GLLB-SC predicts that Li2GeMoN4 (I-4, tetragonal) (+1% equibiaxial strain in (001)) has a computed VBM–CBM gap of 3.02 eV.

hybrid DFT (HSE06) gives ZnInAsSe (R3m, rhombohedral) a computed VBM–CBM gap of 0.95 eV.

hybrid DFT (HSE06) gives BaRu2BGe2 (P4/mmm, tetragonal) a computed VBM–CBM gap of 0.00 eV.

hybrid DFT (HSE06) gives CaZn2P (Cm, monoclinic) (in the unit cell of CaAu2P) a computed VBM–CBM gap of 0.00 eV.

HISS gives InGa3P3As (P3m1) a computed VBM–CBM gap of 1.85 eV.

HSE12+SOC predicts that MgYCuP2 (Cm) has a computed VBM–CBM gap of 1.10 eV.

DFT (r2SCAN) predicts that Sc2InAlN4 (P3m1, trigonal) (under an applied pressure of 8 GPa) has a computed VBM–CBM gap of 1.46 eV.

hybrid DFT (HSE06) predicts that Li2InO2F (P-3m1, trigonal) has a computed VBM–CBM gap of 4.62 eV.

HISS gives Sc3CuAl2 (P4/mmm, tetragonal) a computed VBM–CBM gap of 0.00 eV.

hybrid DFT (HSE06) predicts that Ba6SrCa2Zn3 (Cmm2, orthorhombic) (-1.5% equibiaxial strain in (001)) has a computed VBM–CBM gap of 0.00 eV.

HSEsol+SOC predicts that Cu2Ag5 (C2/m, monoclinic) has a computed VBM–CBM gap of 0.00 eV.

HISS+SOC gives stannite Cu2CdSiTe4 (I-42m) (+2% biaxial strain in the (110) plane) a computed VBM–CBM gap of 1.23 eV.

DFT (r2SCAN) predicts that LuCoIrGe2 (I-4m2, tetragonal) (+1.5% equibiaxial strain in (001)) has a computed VBM–CBM gap of 0.00 eV.

MN12-SX predicts that Zr3S5Te (P3m1, trigonal) (uniaxial [11-20] strain of +3%, laterally clamped) has a computed VBM–CBM gap of 0.00 eV.

hybrid DFT (HSE06) predicts that Ir3Rh (Pm-3m) has a computed VBM–CBM gap of 0.00 eV.

r2SCAN+D3(BJ)-ATM gives Cu2InGaS4 (I-42m, tetragonal) a computed VBM–CBM gap of 0.63 eV.

rev-vdW-DF2 predicts that WSn (I4/mmm, tetragonal) has a computed VBM–CBM gap of 0.00 eV.

DFT (r2SCAN) predicts that ordered AlP0.2As0.8 (I-4m2, tetragonal) has a computed VBM–CBM gap of 1.79 eV.

vdW-DF3-opt1 gives KAlTe2 (C2/c, monoclinic) a computed VBM–CBM gap of 2.11 eV.

DFT (PBEsol) gives Sn2PbSiO8 (Cmm2, orthorhombic) a computed VBM–CBM gap of 0.34 eV.

DFT (r2SCAN) gives Co2Ni2GeSi (P4mm, tetragonal) (in the unit cell of Pd2Ni2GeSi) a computed VBM–CBM gap of 0.00 eV.

DFT (r2SCAN) predicts that Cd3InGa2P3Se3 (Cm, monoclinic) has a computed VBM–CBM gap of 1.05 eV.

SOGGA gives beta-LiAl (+2.25% equibiaxial strain in (110)) a computed VBM–CBM gap of 0.00 eV. Experiment gives unstrained LiAl (NaTl type, Fd-3m) a band gap of 0 eV (metallic, no gap).

hybrid DFT (HSE06) predicts that MgZn4Se3Te2 (Cm, monoclinic) ((001) biaxial strain, ε∥ = +2%, ε⊥ = 0) has a computed VBM–CBM gap of 2.08 eV.